Calculated properties

Crystal & Symmetry & Case & Theory & Remark & Result \\
\hline
In2GaPAs2 & I-4m2 & - & GGA-PBEsol & - & minimum optical phonon frequency ω_min at the Γ point (imaginary modes negative) 56.72 cm^-1; lattice thermal conductivity (κxx + κyy + κzz)/3 at room temperature 21.75 W/m-K; phonon thermal conductivity κph in the plane normal to c at room temperature 23.53 W/m-K; c-axis κ_lat at room temperature 18.19 W/m-K; directionally averaged lattice thermal conductivity at room temperature without isotope scattering 21.85 W/m-K \\
NbCrSr2O6 & C2/m & [010] axis strained by +3%, remaining dimensions unchanged & HSE & not the ground state & minimum optical phonon frequency ω_min at the Γ point (imaginary modes negative) -36.87 cm^-1 \\
PbSnGe2 & Pmc2_1 & -1.6% equibiaxial strain in (001) & GGA-PBEsol & - & minimum optical phonon frequency ω_min at the Γ point (imaginary modes negative) 22.93 cm^-1 \\
GaTa2ZrC2 & P6_3mc & - & MACE-MPA-0 (machine-learned potential) & - & minimum optical phonon frequency ω_min at the Γ point (imaginary modes negative) 45.30 cm^-1 \\
K2HSBr & P21/m & - & GGA-PBEsol & - & minimum optical phonon frequency ω_min at the Γ point (imaginary modes negative) 41.77 cm^-1; average ε∞ 2.775; directionally averaged long-wavelength refractive index 1.666 \\
HgCuNaGeSSe3 & P1 & - & GGA-PBEsol & - & minimum optical phonon frequency ω_min at the Γ point (imaginary modes negative) 30.37 cm^-1 \\
Sn2TiO6 & P-31m & with the lattice vectors of ZrSn2O6 & HSE & - & minimum optical phonon frequency ω_min at the Γ point (imaginary modes negative) -140.4 cm^-1 \\
ZrHfS2Te2 & Cm & +2% equibiaxial strain in (100) & rVV10 & - & minimum optical phonon frequency ω_min at the Γ point (imaginary modes negative) 56.41 cm^-1 \\
Zr3TiV4Ge4 & I4mm & - & GGA-PBEsol & - & minimum optical phonon frequency ω_min at the Γ point (imaginary modes negative) 121.5 cm^-1 \\
B3PAsSb & P3m1 & at 8 GPa & PET-MAD-S 1.6 (machine-learned potential) & - & minimum optical phonon frequency ω_min at the Γ point (imaginary modes negative) 99.63 cm^-1; lattice thermal conductivity (κxx + κyy + κzz)/3 at room temperature 241.9 W/m-K; phonon thermal conductivity κph in the plane normal to c at room temperature 299.8 W/m-K; c-axis κ_lat at room temperature 125.9 W/m-K; directionally averaged lattice thermal conductivity at room temperature without isotope scattering 281.9 W/m-K \\
Cs2NaCdF6 & Fm-3m & +3.6% biaxial strain in the (001) plane & r²SCAN & - & minimum optical phonon frequency ω_min at the Γ point (imaginary modes negative) 63.12 cm^-1 \\
CoTi4Si & I422 & - & GGA-PBEsol & - & minimum optical phonon frequency ω_min at the Γ point (imaginary modes negative) -44.07 cm^-1 \\